an arsenic dangling bond with three Ga neighbours plus an added H atom, near the interface of a HfO₂ on GaAs(110) stack (interface 2: lower (110) face of GaAs abutting HfO₂, 1.1 Å into GaAs) was studied in DFT-HSE06 (remark: one site in one model; one charge is only metastable; a lower structure may be missing; the passivant doesn't stay bonded at the defect; the defect moves or rebonds away from this site; a nearby site is lower; a lower state of another sort isn't counted; includes a wider rearrangement of the stack; its depth differs with its charge; this method missed its lab check), where its ε(-1/-2) − E_VBM, GaAs equals 1.34 eV.
Within DFT-r2SCAN, an As vacancy near the interface of Al2O3 on As-terminated GaAs(001) (6.5 Å into the GaAs from interface 1, the upper As-terminated (001) face of GaAs against Al2O3, at a site bonded to 4 Ga) (remark: one site in one model; a metastable level in HSE06; the same calculation in HSE06 missed its lab check) is found to have an ε(+1/0) − E_VBM, GaAs of 0.48 eV.
an interstitial H atom near the interface of Al₀.₂₅Ga₀.₇₅As strained in-plane to GaAs(001) (5.7 Å from interface 1 on the GaAs side, q = +1: bonded to 1 As and 1 Ga, q = -1: bonded to 1 Ga) was studied in DFT-HSE06 (remark: one site in one model; a metastable level; its depth differs with its charge; this method missed its lab check), where its ε(0/-1) − E_VBM, GaAs equals 0.36 eV, its thermodynamic transition level (0/-1), energy below the conduction band edge of GaAs equals 0.88 eV, its ε(0/-1) − E_VBM, Al₀.₂₅Ga₀.₇₅As equals 0.50 eV and its thermodynamic transition level (0/-1), energy below the conduction band edge of Al₀.₂₅Ga₀.₇₅As equals 1.07 eV.